Calculated properties

According to DFT (LDA), a neutral Te vacancy defect in Sc$_{5}$SbTe$_{4}$ (space group No. 87) (30-atom simulation cell) has a near-Fermi-level density of states (DOS, window half-width ≈ 0.4 eV) of 0.693 states/eV per atom.
At the rMS-RPBEl level, Ir$_{2}$RhCo$_{4}$Ni (space group No. 123) shows a near-Fermi-level density of states (DOS, window half-width ≈ 0.4 eV) of 1.160 states/eV per atom, a spin polarization around the Fermi energy of -16.44 % and a largest on-site spin moment of 2.032 μB.
According to hybrid DFT (HSE06), Zr substituting for Fe (next to 4 Fe and 4 Si) in D03 triiron silicide (1 out of 24) has a near-Fermi-level density of states (DOS, window half-width ≈ 0.4 eV) of 0.321 states/eV per atom, a spin polarization around the Fermi energy of -19.78 %, a total magnetic moment per cell of 58.15 μB and a largest on-site spin moment of 3.190 μB.
At the hybrid DFT (HSE06) level, a neutral Au vacancy defect (next to 2 Sb and 4 Sn) in Au$_{3}$SnSb$_{2}$ (space group No. 139) (30-atom simulation cell) shows a near-Fermi-level density of states (DOS, window half-width ≈ 0.4 eV) of 0.425 states/eV per atom.
At the OFR2 level, P substituting for N (site 2 of 3) in Nb$_{3}$CN$_{2}$ (space group No. 187) (1 out of 16) shows a near-Fermi-level density of states (DOS, window half-width ≈ 0.4 eV) of 0.428 states/eV per atom.
According to DFT (r2SCAN), Re substituting for Tc in Ag$_{2}$TcI$_{6}$ (space group No. 148) (1 out of 4) has a near-Fermi-level density of states (DOS, window half-width ≈ 0.4 eV) of 0.244 states/eV per atom, a spin polarization around the Fermi energy of -18.82 % and a largest on-site spin moment of 2.391 μB.
According to DFT (r2SCAN), a neutral Sb vacancy defect (site 1 of 2) in Mn$_{4}$SnSb$_{3}$ (space group No. 187) (32-atom simulation cell) has a near-Fermi-level density of states (DOS, window half-width ≈ 0.4 eV) of 0.447 states/eV per atom, a spin polarization around the Fermi energy of -5.41 %, a total magnetic moment per cell of 59.61 μB and a largest on-site spin moment of 4.090 μB.
At the PBEsol+SOC level, 1T-silicon ditelluride (remark: doubtful) shows a near-Fermi-level density of states (DOS, window half-width ≈ 0.4 eV) of 0.425 states/eV per atom.
At the DFT (PBEsol) level, MgAu$_{4}$CuAl$_{2}$ (space group No. 166) (remark: doubtful) shows a near-Fermi-level density of states (DOS, window half-width ≈ 0.4 eV) of 0.256 states/eV per atom.
At the hybrid DFT (HSE06) level, Fe substituting for Ni in NiAgCu$_{2}$Al$_{6}$ (space group No. 156) (1 out of 4) shows a near-Fermi-level density of states (DOS, window half-width ≈ 0.4 eV) of 0.180 states/eV per atom.
According to DFT (PBEsol), Bi substituting for Sn in IrSn$_{2}$ (space group No. 225) (1 out of 16) has a near-Fermi-level density of states (DOS, window half-width ≈ 0.4 eV) of 0.434 states/eV per atom.
At the hybrid DFT (HSE06) level, In substituting for Sn in Ag$_{6}$SnSb (space group No. 123) (1 out of 4) shows a near-Fermi-level density of states (DOS, window half-width ≈ 0.4 eV) of 0.255 states/eV per atom.
At the DFT (PBEsol) level, Zr substituting for Ca in CaRuZn (space group No. 12) (1 out of 12) shows a near-Fermi-level density of states (DOS, window half-width ≈ 0.4 eV) of 0.665 states/eV per atom.
According to hybrid DFT (HSE06), Zr$_{2}$WTi$_{2}$C$_{5}$ (space group No. 160) has a near-Fermi-level density of states (DOS, window half-width ≈ 0.4 eV) of 0.179 states/eV per atom.
According to r²SCAN+SOC, CePtZn (space group No. 62) has a near-Fermi-level density of states (DOS, window half-width ≈ 0.4 eV) of 1.762 states/eV per atom, a largest on-site spin moment of 0.507 μB and a maximum absolute site-resolved orbital moment m$_{orb}$ of 0.234 μB.
At the hybrid DFT (HSE06) level, Pd substituting for Ir (site 1 of 3) in La$_{2}$ScIr$_{4}$Sb$_{3}$ (space group No. 21) (1 out of 12) shows a near-Fermi-level density of states (DOS, window half-width ≈ 0.4 eV) of 0.415 states/eV per atom.